{"compound": "monoclinic hafnium(IV) oxide", "space_group": "P2₁/c", "system": "Mo_{Hf} defect", "method": "r²SCAN", "Bader charge of the Mo atom in charge state +2 [e]": 2.86, "Bader charge of the Mo atom in charge state +1 [e]": 2.60, "Bader charge of the Mo atom in charge state 0 [e]": 2.32, "Bader charge of the Mo atom in charge state -1 [e]": 1.94, "Bader charge of the Mo atom in charge state -4 [e]": 0.89}
{"compound": "Mo(110) surface with an adatom", "system": "added Mo atom (originally bonded to 4 Mo), A = 1.75 nm² per surface cell", "method": "r2SCAN+rVV10", "Bader atomic charge of Mo [e]": -0.08, "length of the shortest bond between Mo and a surface atom [Å]": 2.39}
{"compound": "zinc-blende boron monoarsenide", "system": "Moᵢ defect", "method": "r²SCAN", "Bader charge of the Mo atom in charge state +2 [e]": 0.69, "Bader charge of the Mo atom in charge state +1 [e]": 0.62, "Bader charge of the Mo atom in charge state 0 [e]": 0.52}
{"compound": "Mo adatom defect in free-standing monolayer phosphorene", "method": "HSE", "remark": "the same atoms are lower as another defect; such sites, shapes and spins missed their lab check", "Bader (QTAIM) charge of the Mo atom, q = 0 [e]": 0.84, "total magnetic moment (spin only) in charge state -1 [Bohr magnetons]": 1, "separation between the Mo atom and its closest neighbour, P, for q = -1 [Å]": 2.21, "Bader (QTAIM) charge of the Mo atom, q = -1 [e]": 0.73}
{"compound": "hexagonal germanium(IV) oxide", "system": "Mo_{Ge} defect", "method": "r²SCAN", "Bader charge of the Mo atom in charge state +2 [e]": 2.84, "Bader charge of the Mo atom in charge state +1 [e]": 2.56, "Bader charge of the Mo atom in charge state 0 [e]": 2.27}
{"compound": "BN", "space_group": "F-43m", "system": "interstitial Mo", "method": "r²SCAN", "Bader charge of the Mo atom in charge state +3 [e]": 1.65, "Bader charge of the Mo atom in charge state +2 [e]": 1.18, "Bader charge of the Mo atom in charge state +1 [e]": 0.99, "Bader charge of the Mo atom in charge state 0 [e]": 0.72, "Bader charge of the Mo atom in charge state -2 [e]": 0.79}
{"compound": "monoclinic diarsenic triselenide", "system": "Moᵢ defect", "method": "r2SCAN+rVV10", "remark": "this charge state isn't settled", "Bader charge of the Mo atom in charge state 0 [e]": 1.03}
{"compound": "GaAl₃P₄", "space_group": "P-43m", "system": "Mo_{Al} defect, alloy with an ordered atomic arrangement", "method": "r²SCAN", "remark": "this charge state isn't settled", "Bader charge of the Mo atom in charge state 0 [e]": 0.95}
{"compound": "lead zirconate titanate 50/50 (Pb₂ZrTiO₆)", "space_group": "R3m", "system": "Mo_{Pb} defect, substitutional site 3a, coordination number 9 with O ligands, mean bond length at the site 2.77 Å", "method": "r²SCAN", "Bader charge of the Mo atom in charge state -3 [e]": 0.71, "Bader charge of the Mo atom in charge state -4 [e]": 0.58}
{"compound": "α-aluminum(III) oxide", "space_group": "R-3c", "system": "Moᵢ defect", "method": "r²SCAN", "remark": "may be far off, from a poor partition", "Bader charge of the Mo atom in charge state +6 [e]": 2.85, "Bader charge of the Mo atom in charge state +2 [e]": 1.10, "Bader charge of the Mo atom in charge state +1 [e]": 0.52, "Bader charge of the Mo atom in charge state 0 [e]": -0.05, "Bader charge of the Mo atom in charge state -4 [e]": -2.28}
{"compound": "In₃AlAs₄", "space_group": "P-43m", "system": "Mo_{In} defect, alloy with an ordered atomic arrangement", "method": "r2SCAN+rVV10", "Bader charge of the Mo atom in charge state +1 [e]": 0.96}
{"compound": "tritantalum pentanitride (Ta₃N₅)", "space_group": "Cmcm", "system": "Mo_{Ta} defect, 8f Wyckoff site, 6 N neighbours, mean distance 2.09 Å", "method": "r²SCAN", "Bader charge of the Mo atom in charge state +1 [e]": 2.40, "Bader charge of the Mo atom in charge state 0 [e]": 2.24, "Bader charge of the Mo atom in charge state -1 [e]": 2.04}